Computed values

crystal & space group & system & theory & remark & result \\
\hline
Cd2OS & Pnma & - & SevenNet-l3i5 (machine-learned potential) & - & heat of formation -0.74 eV per atom \\
SnInCuS4 & I-4 & - & optB88-vdW & - & B0 35 GPa \\
PdSe2F & C222_1 & - & LDA & without LO-TO splitting & ω_max(Γ) 341 cm-1 \\
Ir3Si & P4/mmm & - & PBEsol & without LO-TO splitting & ω_max(Γ) 382 cm-1 \\
K2TeO4 & I-42m & - & LDA & - & min. optical phonon freq. at Γ (imag. as negative) 68.28 cm-1; one-third of the trace of the high-frequency dielectric tensor 2.197; directionally averaged long-wavelength refractive index 1.482; birefringence (ne − no) -0.006 \\
Zn2PdTa3 & P4/mmm & - & PBEsol & without LO-TO splitting & ω_max(Γ) 233 cm-1 \\
MoNb3CN2 & Immm & - & r²SCAN+rVV10 & - & heat of formation -0.90 eV per atom \\
InLuSe2 & R3m & ε_biax = +0.5% in the (0001) plane & HSE06 & - & out-of-plane strain ε⊥ for the (0001) orientation -0.287 % \\